formula	case	method	remark	result
amorphous SiO2 with 4.1 OH/nm²	reaction Ru(tmm)(CO)3 → Ru(tmm)(CO)2* + CO (Ru(tmm)(CO)3 = tricarbonyl(trimethylenemethane)ruthenium) at a full inhibitor layer of pivalic acid (bound by tBuCOOH + OH* → C5H9O2* + H2O; 2.8 per nm²), 1.45 nm² cell, gas at 10 Pa	transition-state theory on ωB97M-V//r2SCAN+rVV10	not checked against measurements; one patch of a glass that a learned potential made; the slab has a lower form; with estimated vibrations	log₁₀ of the net reaction rate per surface site (s⁻¹) at 150 °C, side reactions ignored -20.8; log₁₀ of the net reaction rate per surface site (s⁻¹) at 250 °C, side reactions ignored -17.2; log₁₀ of the net reaction rate per surface site (s⁻¹) at 350 °C, side reactions ignored -14.7
bare Cu(111)	reaction Ru(tmm)(CO)3 → Ru(tmm)(CO)2* + CO* (Ru(tmm)(CO)3 = tricarbonyl(trimethylenemethane)ruthenium) at a full inhibitor layer of 2,2,6,6-tetramethyl-3,5-heptanedione (enol) (bound by Hthd → C11H19O2* + ½ H2; 1.3 per nm²), less one molecule per cell,, 1.48 nm² cell, gas at 10 Pa	transition-state theory on r2SCAN+rVV10	not checked against measurements; an unconfirmed saddle; the inhibitors move aside, over an unknown barrier; the product can fall back, so it assumes a further step that takes 1 s; with estimated vibrations	log₁₀ of the net reaction rate per surface site (s⁻¹) at 150 °C, side reactions ignored 4.2; log₁₀ of the net reaction rate per surface site (s⁻¹) at 250 °C, side reactions ignored 3.3; log₁₀ of the net reaction rate per surface site (s⁻¹) at 350 °C, side reactions ignored 0.8
amorphous Si3N4 with 4.3 NH2 and 4.3 NH per nm²	reaction [C2F3O2]* + HfCl4 → Cl* + [C2F3O2]HfCl3 at a full inhibitor layer of CF3COOH (bound by CF3COOH + NH2* → C2O2F3* + NH3; 3.4 per nm²), less one molecule per cell,, 1.16 nm² cell, gas at 10 Pa	transition-state theory on optB88-vdW//r2SCAN+rVV10	not checked against measurements; its edge-sharing tetrahedra may be unusually reactive; one patch of a glass that a learned potential made; the slab has a lower form; with estimated vibrations	log₁₀ of the net reaction rate per surface site (s⁻¹) at 150 °C, side reactions ignored -11.0; log₁₀ of the net reaction rate per surface site (s⁻¹) at 250 °C, side reactions ignored -9.2; log₁₀ of the net reaction rate per surface site (s⁻¹) at 350 °C, side reactions ignored -7.9
amorphous Al2O3 with 7.2 OH/nm²	reaction C6H13S* + H* → HexSH at a full inhibitor layer of hexanethiol (bound by HexSH + OH* → C6H13S* + H2O; 4.5 per nm²), 1.11 nm² cell	transition-state theory on ωB97M-V//r2SCAN+rVV10	r2SCAN+rVV10 missed its lab check on layers' densities and losses; one patch of a glass that a learned potential made; the slab has a lower form	log₁₀ of the net reaction rate per surface site (s⁻¹) at 150 °C, side reactions ignored -1.1; log₁₀ of the net reaction rate per surface site (s⁻¹) at 250 °C, side reactions ignored 2.8; log₁₀ of the net reaction rate per surface site (s⁻¹) at 350 °C, side reactions ignored 4.7; log₁₀ of the net reaction rate per surface site (s⁻¹) at 450 °C, side reactions ignored 6.0
bare W(110)	reaction AlMe3 → AlMe2* + Me* (AlMe3 = trimethylaluminium) at a full inhibitor layer of aniline (bound by aniline → C6H6N* + ½ H2; 2.0 per nm²), 1.48 nm² cell, gas at 10 Pa	transition-state theory on optB88-vdW//r2SCAN+rVV10	not checked against measurements; the product can fall back, so it assumes a further step that takes 1 s; with estimated vibrations	log₁₀ of the net reaction rate per surface site (s⁻¹) at 150 °C, side reactions ignored 1.3; log₁₀ of the net reaction rate per surface site (s⁻¹) at 250 °C, side reactions ignored -1.8; log₁₀ of the net reaction rate per surface site (s⁻¹) at 350 °C, side reactions ignored -3.9
bare ruthenium(0001)	reaction MoCl5 → MoCl4* + Cl* at a full inhibitor layer of 3-hexyne (bound by hexyne → C6H9* + ½ H2; 3.2 per nm²), less one molecule per cell,, 1.57 nm² cell, gas at 10 Pa	transition-state theory on optB88-vdW//r2SCAN+rVV10	not checked against measurements; an unconfirmed saddle; its electronic state is in doubt; with estimated vibrations	log₁₀ of the net reaction rate per surface site (s⁻¹) at 250 °C, side reactions ignored 4.1; log₁₀ of the net reaction rate per surface site (s⁻¹) at 400 °C, side reactions ignored 4.1; log₁₀ of the net reaction rate per surface site (s⁻¹) at 550 °C, side reactions ignored 4.0
amorphous HfO2 with 6.7 OH/nm²	reaction [C4H10O3P]H* + Hf(OtBu)4 → [C4H10O3P]Hf(OtBu)3* + tBuOH (Hf(OtBu)4 = tetrakis(tert-butoxo)hafnium) at a full inhibitor layer of butylphosphonic acid (bound by BuPO3H2 + OH* → PC4H10O3* + H2O; 3.3 per nm²), 1.19 nm² cell, gas at 10 Pa	transition-state theory on r2SCAN+rVV10	not checked against measurements; crowded by its periodic images; one patch of a glass that a learned potential made; with estimated vibrations	log₁₀ of the net reaction rate per surface site (s⁻¹) at 150 °C, side reactions ignored -11.5; log₁₀ of the net reaction rate per surface site (s⁻¹) at 250 °C, side reactions ignored -10.6; log₁₀ of the net reaction rate per surface site (s⁻¹) at 350 °C, side reactions ignored -10.0
bare TiN(100)	reaction Ru(EtCp)(dmpd) → Ru(EtCp)* + dmpd* (Ru(EtCp)(dmpd) = (2,4-dimethylpentadienyl)(ethylcyclopentadienyl)ruthenium) at a full inhibitor layer of ethanol (bound by EtOH → C2H5O* + ½ H2; 6.7 per nm²), less one molecule per cell,, 1.78 nm² cell, gas at 10 Pa	transition-state theory on rev-vdW-DF2//r2SCAN+rVV10	not checked against measurements; from a constrained structure, not a true saddle; the final products' energy is unknown; with estimated vibrations	log₁₀ of the net reaction rate per surface site (s⁻¹) at 150 °C, side reactions ignored -73.3; log₁₀ of the net reaction rate per surface site (s⁻¹) at 250 °C, side reactions ignored -59.6; log₁₀ of the net reaction rate per surface site (s⁻¹) at 350 °C, side reactions ignored -50.2